DFT results

According to r2SCAN + SOC, SrAsF5 [Pbcm] has a valence-band spin splitting of 0.00 meV, a valence-band spin-splitting constant of 0.00 eV Å, a SOC-induced conduction-band spin splitting of 0.00 meV and a spin-splitting coefficient α for conduction electrons of 0.00 eV Å.
At the r2SCAN + SOC level, La2OSeF2 [R-3m] shows a valence-band spin splitting of 0.00 meV, a valence-band spin-splitting constant of 0.00 eV Å, a SOC-induced conduction-band spin splitting of 0.00 meV and a spin-splitting coefficient α for conduction electrons of 0.00 eV Å.